We ran DFT (r2SCAN) on Ba3Pt4Ga2 in C2/m and found that its worst-axis resistivity scaling figure of merit ρ$_0$ × λ is 60.5 ×10⁻¹⁶ Ω m².
When triclinic C$_6$H$_{14}$N$_2$O$_{10}$ in P$\bar{1}$ is calculated with r2SCAN+rVV10, the mean net atomic charge of C from Bader analysis is 0.45 e, the mean net atomic charge of H from Bader analysis is 0.41 e, the mean net atomic charge of O from Bader analysis is -0.93 e and the mean net atomic charge of N from Bader analysis is 0.45 e.